First-principles data

amorphous Al2O3 with 7.2 F per nm², surface Al atom (bonded to F and 3 O; 1.6 Å below the adsorbate-free surface's top heavy atom) beside intact adsorbed aniline, coverage 0.90 per nm² / PBEsol ΔSCF on r2SCAN+rVV10 geometries (remark: its lab check passed, but had no case like this; one small patch, and a learned potential made the glass; the surface is metastable, as it has a lower form; a bond of the surface opens) / core-level Al 2p3/2 binding-energy shift (relative to the substrate's own line): -0.06 eV